DFT results

Ni3Sb2Te2 [Cm]
functional: r²SCAN
C44: 46.1 GPa
C55: 42.5 GPa
C66: 38.3 GPa
C15: -11.9 GPa
C25: -2.1 GPa
C35: -5.5 GPa